ferroelectric orthorhombic HfO2, tungsten at the hafnium position (WHf), using elemental reference phases for the atomic chemical potentials by HSE06 (remark: a hybrid suits this metal reservoir poorly; not checked against measurements) → formation energy with Fermi level in mid gap 5.81 eV, most stable charge with Fermi level in mid gap 1 e, formation energy with Fermi level at valence band top (charge +2) -0.20 eV, formation energy with Fermi level at valence band top (charge +1) 2.77 eV, formation energy with Fermi level at valence band top (charge 0) 6.21 eV, formation energy with Fermi level at valence band top (charge -1) 11.05 eV
alpha-Al2O3, phosphorus at the aluminum position (PAl), charge state -2, off-center P, free-carrier scattering neglected, defect concentration 1×10²⁰ cm⁻³, directionally averaged by PBEsol (partly with r2SCAN force constants) + T-matrix and Boltzmann transport (remark: the same calculation in r2SCAN missed its lab check on dopants that give free carriers) → lattice thermal conductivity at 300 K (with only the defect's mass change) 36.4 W/(m K)